First-principles data

At the r2SCAN level, BaCe2ZrN4 (Cmmm) (remark: the magnetic order is undecided) shows a largest atomic moment of 0.60 μB, a magnetisation of 0.13 T, a size of the spin polarisation at Fermi level of 73 % and a lead of parallel spins over the best other order of 2 meV per magnetic atom.

According to r2SCAN, Ca₃Al₂Te₂O₁₂ (P1, triclinic) has a shear modulus of 99 GPa and a Young's modulus of 248 GPa.